First-principles data

With ωB97X-D3(BJ), we obtain for gaseous CdH2 (name: cadmium dihydride) a Cd partial atomic charge (Hirshfeld) of 0.34 e and a Hirshfeld atomic charge of each H of -0.17 e. With ωB97X-D3(BJ), we obtain for gaseous Cd(OH)⁺ (singlet, cation of: hydroxocadmium) a Cd partial atomic charge (Hirshfeld) of 1.14 e and a sum of Hirshfeld atomic charges over the OH ligand of -0.14 e.